Q: What does HSE06 give for AuCuSe4SnZn in I-4?
A: The theoretical electronic band gap is 0.4 eV.

Q: What does r2SCAN give for ScRhTe in F-43m?
A: The theoretical electronic band gap is 0.8 eV.

Task: estimate the r2SCAN result for Rh3ScSi2 in Imma.
Answer: theoretical electronic band gap 0.0 eV

Q: What does r2SCANh give for Ca7GeO48Pd8Te8 in P3?
A: The theoretical electronic band gap is 2.3 eV.

Task: estimate the r2SCAN+rVV10 result for La2SnTe in I4_1/amd.
Answer: theoretical electronic band gap 0.0 eV

Task: estimate the r2SCAN result for Cu32Ga15PtSc16 in Im-3m.
Answer: theoretical electronic band gap 0.0 eV

Task: estimate the DD-RSH-CAM with spin-orbit coupling result for Cd2Te3Zn in Imm2.
Answer: theoretical electronic band gap 1.8 eV

Q: What does r2SCANh give for Cu16Zn7BeGe8S32 in P-42m?
A: The theoretical electronic band gap is 1.5 eV.

Q: What does HSE06 give for TmBiTe3 in P21/m (remark: 4f levels left out)?
A: The theoretical electronic band gap is 1.5 eV.

Task: estimate the r2SCAN result for SrGeO4H2 in I-42d.
Answer: theoretical electronic band gap 5.0 eV

Q: What does r2SCAN+rVV10 give for CuGa8In7Sb16 in I-42m?
A: The theoretical electronic band gap is 0.0 eV.

Q: What does HSE06 give for Na2PdS2 in Cmc2_1?
A: The theoretical electronic band gap is 2.0 eV.

Task: estimate the HSE06 result for Te4TlY in P4/nbm.
Answer: theoretical electronic band gap 0.5 eV

Task: estimate the HSEsol result for Cu8Ge4Mg4SbTe15 in Cm.
Answer: theoretical electronic band gap 0.0 eV

Task: estimate the r2SCAN result for NdPtSi in I4_1md (remark: 4f levels left out).
Answer: theoretical electronic band gap 0.0 eV

Task: estimate the HSE06 result for C5H9ON in P2_1/c.
Answer: theoretical electronic band gap 6.0 eV

Task: estimate the HSE06 result for MgSi23 in Pm-3n.
Answer: theoretical electronic band gap 0.1 eV

Task: estimate the r2SCAN result for HgNiO2 in R-3m.
Answer: theoretical electronic band gap 0.8 eV

Task: estimate the r2SCAN+U result for BiF48Ga7Ti8 in P-1.
Answer: theoretical electronic band gap 1.9 eV

Task: estimate the HSEsol result for Mg15Cd8ZnTe8Se16 in P1.
Answer: theoretical electronic band gap 2.7 eV

Task: estimate the HSE06 result for Cd3Se2S in Cc.
Answer: theoretical electronic band gap 1.7 eV

Task: estimate the r2SCAN result for Ag11CaF72V12 in C2/m.
Answer: theoretical electronic band gap 0.0 eV

Q: What does G0W0 with spin-orbit coupling give for calcium indate in Fd-3m?
A: The theoretical electronic band gap is 4.1 eV.
As measured, CaIn2O4 (Pnma) has a band gap of 3.2 eV (powder, approximate, RuO2-loaded photocatalyst).

Task: estimate the HSE06 result for AgPd2Se3 in P-3m1.
Answer: theoretical electronic band gap 0.2 eV